DFT results

According to r2SCAN, of the electrons alone, at long wavelengths, PdP4S3 (I-43m) has a birefringence Δn of 0.000 and an optical index n of 2.261.

According to r2SCAN meta-GGA, TiAlB4 (P6/mmm) has an E_f of -0.52 eV atom⁻¹.

At the r2SCAN meta-GGA level, LiCdSb (F-43m) shows a high-frequency dielectric constant ε∞ of 12.50, a frequency of the softest optical mode at the Brillouin-zone center of 127 1/cm and a maximum phonon frequency ω_max at Γ (with NAC) of 264 1/cm.

According to r2SCAN meta-GGA, NaSbTeO6 (Pnn2) has an average volume per atom of 12.7 Å³/atom.

At the PBE0 level, Tm3ScTe6 (C2/m) shows an average volume per atom of 32.4 Å³/atom.

According to r2SCAN+rVV10, ZrNb2AsTe3 (P2_1/m) has a calculated VBM–CBM gap of 0.00 eV.

According to r2SCAN meta-GGA, NaBaH3 (R-3c) has an average volume per atom of 15.8 Å³/atom.

According to r2SCAN meta-GGA, Cu3TiSe4 (P-43m) has a total magnetic moment per atom of 0.00 μB per atom.